First-principles data

| crystal | symmetry | case | theory | mean isomer shift against InSb [mm/s] |
|---|---|---|---|---|
| Hf2ZrNi2Pd2Sb4 | Pm | 121Sb Mössbauer spectrum | r²SCAN | 1.95 |
| CaNi2Sb2 | P4/nmm | 121Sb Mössbauer spectrum | r²SCAN | 1.08 |
| MnPt3Sb8 | R-3 | 121Sb Mössbauer spectrum | r²SCAN | -0.46 |
| Y6Al2Sb | Immm | 121Sb Mössbauer spectrum | r²SCAN | 1.19 |
| Sr2Pd3Sb3 | Immm | 121Sb Mössbauer spectrum | r2SCAN+rVV10 | 1.15 |
| Dy2Sb5 | P21/m | 121Sb Mössbauer spectrum | r2SCAN+rVV10 | -0.88 |
| Fe3ZnSb8 | P2/m | 121Sb Mössbauer spectrum | r²SCAN | -0.87 |
| BaMg2Sb2 | Pnma | 121Sb Mössbauer spectrum | r2SCAN+rVV10 | 1.51 |
| Sr4TlSb3O | I4/mcm | 121Sb Mössbauer spectrum | r2SCAN+rVV10 | 0.26 |
| Sc6Sb5Te | C2/m | 121Sb Mössbauer spectrum | r2SCAN+rVV10 | 1.42 |
| La2Rh3ZnSb4 | P-4m2 | 121Sb Mössbauer spectrum | r²SCAN | 1.56 |
| Ca2Ni3CuSb4 | P-4m2 | 121Sb Mössbauer spectrum | r²SCAN | 0.96 |